Computed values

Calculations on C6H6-covered Al-terminated Al3Ti(110) (1.87 nm² surface supercell) with rev-vdW-DF2 yield a work function at an adsorbate density of 0.5 nm⁻² of 4.08 eV, a mean Bader partial charge summed over each adsorbate, at 0.5 adsorbates per square nanometer of -0.04 e, a work function at an adsorbate density of 1.1 nm⁻² of 3.95 eV, a mean Bader partial charge summed over each adsorbate, at 1.1 adsorbates per square nanometer of -0.05 e, a work function at an adsorbate density of 1.6 nm⁻² of 3.87 eV and a mean Bader partial charge summed over each adsorbate, at 1.6 adsorbates per square nanometer of -0.05 e.
Calculations on slip by 1/2[1-10] on (111) in BP [F-43m] (in the glide set) with HSE06 on r2SCAN geometries (remark: not checked against measurements) yield an unstable stacking fault energy γ_usf with relaxation only normal to the slip plane of 7801 mJ/m².
Calculations on I⁺ fragment ion production via e⁻ + SiHBr2I → SiHBr2 + I⁺ + 2e⁻ in the gas phase with PBE0-D3(BJ)//ωB97X-D3(BJ) (remark: not checked against measurements) yield a 0 K thermochemical threshold energy of 13.39 eV.
With CCSD(T)//ωB97X-D3(BJ), we obtain for the gas-phase ion-pair formation e⁻ + B(SiMe3)Cl2 → B(SiMe3)Cl⁺ + Cl⁻ + e⁻ (remark: not checked against measurements) a 0 K thermochemical threshold energy of 7.83 eV.
Calculations on the reaction CH3* + H* → CH4(g) (recombinative desorption) at two neighbouring atoms of a step's edge (Ge-CH3 and Ge-H) on otherwise H-passivated Si(001)-2×1 surface with non-rebonded SB steps (surface cell area 4.73 nm²) with r2SCAN+rVV10 (remark: this method missed its lab check on barriers; a spin crossing wasn't calculated; a state with two lone dangling bonds may have a lower, spin-polarized form; its electronic state is in doubt) yield a backward barrier from the adsorbed products of 1.35 eV.
Calculations on a Ga atom (bonded to 4 O; 3.37 Å from the defect) at an O vacancy (charge 0; the missing O was bonded to 3 Ga; nearest metals Ga at 1.5 Å, Ga at 1.7 Å, Ga at 2.6 Å, Ga at 3.4 Å and Zn at 3.4 Å) in a-InGaZnO (In:Ga:Zn = 1:2:1) with r²SCAN (remark: such values missed their lab check; a learned potential made the glass) yield a ⁷¹Ga quadrupolar coupling constant C_Q of -18.5 MHz and an electric field gradient asymmetry parameter of 0.89.
With r2SCAN+rVV10, we obtain for bis(cyclopentadienyl)ruthenium adsorbed on a full inhibitor layer of trimethoxy(propyl)silane (bound by Si(nPr)(OMe)3 + H* → SiC5H13O2* + CH4O; 2.8 per nm²) on amorphous SiO2 film surface with an areal OH density of 4.1/nm² (1.45 nm² surface unit cell) (remark: one patch of a glass that a learned potential made; the slab has a lower form) a shortest distance from the molecule's H to an inhibitor's O of 2.31 Å, a Δz of the precursor's Ru from the undisturbed layer's top heavy atom, positive above it of 2.0 Å and a net Bader charge of the adsorbed molecule of 0.01 e.
Calculations on perovskite-type BaTiO3 ((111) epilayer, in-plane strain -2%, space group R3m, pseudocubic a ≤ b ≤ c, monodomain, strain clamped, T = 0 K) with LDA (remark: the same calculation in r2SCAN+rVV10 missed its lab check; functionals disagree over twofold along one direction; the cell is polar, so this may be a frozen ferroelectric's response) yield a mean zero-frequency dielectric permittivity ε(0) of 156, a static out-of-plane permittivity of 135, a static k-value in the a direction of 150, a b-axis static k value of 150 and a static relative permittivity along the c axis of 167.
Calculations on the decomposition of surface-bound WO(OH) to surface-bound WO and OH on silicon-terminated tetragonal WSi2(112) with rev-vdW-DF2 (remark: this method missed its lab check) yield an E_TS − E_IS, with the adsorbed reactant as initial state of 0.44 eV.
With r²SCAN, we obtain for Be at an Ta site in a-TaN (average over sites) (remark: not checked against measurements; a learned potential made the glass; some hops don't start from their lowest state; some hops end in hardly any well; sites were chosen for an easy hop of the host's atom) an activation barrier for a jump into an adjacent vacant Ta site of 0.82 eV.
With B2GP-PLYP-D3(BJ)//ωB97X-D3(BJ), we obtain for the gas-phase dissociative electron attachment e⁻ + Zn(iPr)2 → Zn(iPr)⁻ + iPr (remark: not checked against measurements) a 0 K thermochemical threshold energy of 1.72 eV.
With r²SCAN, we obtain for an In atom (bonded to 6 O; 3.32 Å from the defect) at interstitial H (charge -1; as a hydroxyl; nearest metals Ga at 2.5 Å, Ga at 2.6 Å, In at 2.8 Å, Ga at 3.1 Å and Ga at 3.1 Å) in a-InGaZnO (In:Ga:Zn = 2:1:1) (remark: such values missed their lab check, which had only other elements; a learned potential made the glass; it may ionize in a larger cell; metals trap two of the electrons, and in HSE06 such forms are almost never as stable as charge +1; includes a lasting rearrangement of the glass; the sign means little, as η is near 1) a QCC C_Q for In-115 of 66 MHz and an electric field gradient asymmetry parameter of 0.90.
Calculations on the As_Al defect in α-Al2O3 [R-3c] with r²SCAN yield a shortest As–O separation, defect charge -4 of 1.89 Å and a displacement of As from the lattice site in charge state -4 of 1.13 Å.
With LDA, we obtain for wurtzite-structure GaN with 16.7% of its cation sites occupied by Yb (zero external stress, random alloy modelled by one Ga40Yb8N48 SQS, no domain walls) (remark: not checked against measurements) a C11 of 301 GPa, a C12 of 139 GPa, a C13 of 120 GPa, a C33 of 293 GPa and a C44 of 79 GPa.
With harmonic transition-state theory on r2SCAN+rVV10//rev-vdW-DF2, we obtain for the surface reaction MoO(OH)_ads + H_ads → MoO_ads + H2O_ads on Si-terminated Mo5Si3(110) (remark: the same calculation in rev-vdW-DF2 missed its lab check on barriers; the saddle is only one stage's, and another may be higher; a lower path, on which other bonds change too, may exist; DFT didn't follow the whole path) a log10 k_fwd (s⁻¹ per site, unit coverages) at 200 °C of -8.8, a log10 k_fwd (s⁻¹ per site, unit coverages) at 300 °C of -5.1, a log10 k_fwd (s⁻¹ per site, unit coverages) at 400 °C of -2.5 and a base-10 logarithm of the per-site reverse rate constant in s⁻¹ at 300 °C and unit coverages of 7.4.
With r2SCAN + Boltzmann transport with a constant mean free path, we obtain for Heusler Au2ScAl (r2SCAN-relaxed structure) (remark: this method missed its lab check) a Hall carrier density at 295 K from the absolute value of the average Hall coefficient of 4.96 ×10²² cm⁻³ and a Hall mobility per nm of mean free path at 295 K of 1.21 cm²/(V s).
With rev-vdW-DF2, we obtain for N2H4* → NH2NH* + H* on Mo(110) precovered with 7.1 F/nm² (1.12 nm² surface supercell) (remark: this method missed its lab check on clean surfaces' barriers; the layer rearranges into a higher form than its reference, and a lower one may exist) an E_TS − E_IS, with the adsorbed reactant as initial state of 0.93 eV, an activation barrier for the back reaction starting from separately adsorbed products of 1.56 eV and a difference in gas-referenced transition-state energy between the covered and clean surfaces (covered − clean) of 0.25 eV.
With ωB97X-D3(BJ), we obtain for the reactant complex of the gas-phase reaction CH3C(O)OH + Si(OH)(OSiH3)3 → H2O + Si(OSiH3)3(OC(O)(CH3)) (singlet; second reactant: a molecular model of a lone silanol; surface modeled: silica) a r(Si–O) for the bond made in the reaction of 3.08 Å and a Mayer bond index of the Si-O bond that the reaction creates of 0.04.
Calculations on the reaction Mg(HCOO)2* → Mg vacancy + Mg(HCOO)2(g) at a top Mg atom (originally bonded to 5 Cl) on MgCl2(10-14) (1.56 nm² cell) with HSE06-D3(BJ)//r2SCAN+rVV10 (remark: not checked against measurements) yield a ΔE_des of the etch product of 3.25 eV.
Calculations on HfCl4 adsorbed on a full inhibitor layer of (dimethylamino)trimethylsilane (bound by SiMe3(NMe2) + H* → SiC3H9* + C2H7N; 2.5 per nm²) on a-Si2N2O with mixed termination (1.7 NH2 + 3.4 OH + 3.4 NH per nm²) (1.18 nm² surface unit cell) with transition-state theory on ωB97M-V//r2SCAN+rVV10 (remark: not checked against measurements; one patch of a glass that a learned potential made; the slab has a lower form; with estimated vibrations) yield a base-10 logarithm of the rate constant for desorption of the intact molecule in s⁻¹ at 150 °C of 9.6, a base-10 logarithm of the rate constant for desorption of the intact molecule in s⁻¹ at 250 °C of 11.3 and a base-10 logarithm of the rate constant for desorption of the intact molecule in s⁻¹ at 350 °C of 12.5.
With r2SCAN with a full core hole, we obtain for an O atom (neighbours Ga at 2.00 Å (which has 5 O), Zn at 2.03 Å (5 O), Zn at 2.08 Å (4 O), In at 2.10 Å (4 O); 2.91 Å from the defect) at an O vacancy (charge +2; the missing O was bonded to 1 In, 1 Ga and 1 Zn; nearest metals In at 2.6 Å, Zn at 2.9 Å and Zn at 3.4 Å) in reduced-density amorphous InGaZnO4 (ρ = 5.24 g cm⁻³) (remark: such values missed their lab check; a learned potential made the glass; includes a lasting rearrangement of the glass) an oxygen K-edge absorption threshold shift ΔE relative to the same atom in the absence of the defect of -1.36 eV and a centre-of-gravity shift of the O K-edge absorption spectrum with respect to the same atom in the defect-free cell of -0.31 eV.
With r²SCAN, we obtain for an O atom (bonded to 1 In, 1 Ga and 2 Zn; 2.63 Å from the defect) at an O vacancy (charge +2; the missing O was bonded to 1 In, 2 Ga and 1 Zn; nearest metals Zn at 2.3 Å, In at 2.6 Å, Ga at 2.8 Å, Ga at 2.9 Å and Ga at 3.1 Å) in a-InGaZnO (In:Ga:Zn = 1:3:6) (remark: such values missed their lab check; a learned potential made the glass) a NQCC C_Q for ¹⁷O of -3.55 MHz and an electric field gradient asymmetry parameter of 0.27.
With ωB97M-V//PBE0-D3(BJ), we obtain for the gas-phase reaction [La(OtBu)3]2 → 2 La(OtBu)3 (remark: not checked against measurements) a dissociation enthalpy at 298 K of 245.3 kJ mol⁻¹, a Gibbs free energy of reaction at 298 K and 1 bar of 186 kJ mol⁻¹, a Gibbs free energy of reaction at 500 K and 1 bar of 142 kJ mol⁻¹ and a Gibbs free energy of reaction at 700 K and 1 bar of 98 kJ mol⁻¹.
With RPBE//rev-vdW-DF2, we obtain for the reaction CH3NCH2* → CH3NCH* + H* on Mo/Si-terminated tetragonal MoSi2(110) (remark: not checked against measurements) a surface reaction energy ΔE, each adsorbate in its own cell of -0.05 eV.